Calculated properties

We ran DFT (PBEsol) on HgPb₂S₄Zn [R3m, No. 160] and found that its hole effective mass (harmonic mean over directions) is 0.702 mₑ.
We ran r2SCAN meta-GGA on Ba₂CuFO₂ [R-3m, No. 166] (remark: doubtful) and found that its hole effective mass (harmonic mean over directions) is 5.839 mₑ.
We ran DFT (PBEsol) on ordered Ga₀.₂Al₀.₈N [I4/m, No. 87] (under uniaxial strain of -3% in the [100] direction) and found that its hole effective mass (harmonic mean over directions) is 0.591 mₑ, its strain-induced change in total energy is 10.20 meV/atom and its σ_uniaxial (tensile > 0) is -13.21 GPa.
We ran rev-vdW-DF2 on HfPtS₄ [P1, No. 1] (6 GPa) (remark: doubtful: the gap is so narrow that the bands may be inverted) and found that its hole effective mass (harmonic mean over directions) is 0.511 mₑ.
We ran DFT (PBEsol) on Ga₂GeIn₂O₈ [C2/m, No. 12] (remark: doubtful) and found that its hole effective mass (harmonic mean over directions) is 4.435 mₑ.
We ran MN15-L on AsAu₂InSe₄ [I-4, No. 82] (remark: doubtful) and found that its hole effective mass (harmonic mean over directions) is 0.709 mₑ.
When C₅FeO₅ [C2/c, No. 15] (1.5 GPa) is calculated with LAK (remark: doubtful), the hole effective mass (harmonic mean over directions) is 5.653 mₑ.
We ran r2SCAN meta-GGA on BaBi₄Ca₃H₄Mg₄ [I4mm, No. 107] and found that its hole effective mass (harmonic mean over directions) is 0.285 mₑ, its G_Hill is 23.09 GPa, its Young's modulus E in the Hill approximation is 57.25 GPa, its C11 is 69.40 GPa and its C12 is 28.05 GPa.
When Sc3InAlN5 [R3m] (at 4 GPa) is calculated with DFT (PBEsol), the hole effective mass (harmonic mean over directions) is 0.631 mₑ.
When α-Bi₂O₃ [P2₁/c, No. 14] (under uniaxial strain of -2% in the [100] direction) is calculated with DFT (PBEsol), the hole effective mass (harmonic mean over directions) is 1.276 mₑ, the strain-induced change in total energy is 1.357 meV/atom and the σ_uniaxial (tensile > 0) is -1.283 GPa.
We ran optB88-vdW on C₅H₁₁NO₂ [P2₁/c, No. 14] (remark: doubtful) and found that its hole effective mass (harmonic mean over directions) is 5.185 mₑ.
When Ag₂Ba₂S₅U [C2/m, No. 12] is calculated with optB88-vdW+U+SOC, the hole effective mass (harmonic mean over directions) is 0.728 mₑ, the largest local spin magnetic moment μ_spin is 1.669 μ_B and the maximum magnitude of the site-projected orbital moment is 2.233 μ_B.
When NaScAg2Cl6 [R3] is calculated with optPBE-vdW (remark: doubtful), the hole effective mass (harmonic mean over directions) is 3.841 mₑ, the G_Hill is 9.76 GPa, the Young's modulus E in the Hill approximation is 26.25 GPa, the C11 is 50.06 GPa and the C12 is 29.38 GPa.
When C₁₈H₄F₄N₄Se₄ [P-1, No. 2] is calculated with HSE06+D3 (remark: doubtful), the hole effective mass (harmonic mean over directions) is 2.531 mₑ.
When Hg₃Mg₃Se₅Te [P3m1, No. 156] is calculated with HLE16, the hole effective mass (harmonic mean over directions) is 0.302 mₑ.
When Cu₂NaS₄V [P-42m, No. 111] (under uniaxial strain of -1.2% in the [110] direction) is calculated with DFT-LDA (remark: doubtful), the hole effective mass (harmonic mean over directions) is 0.791 mₑ.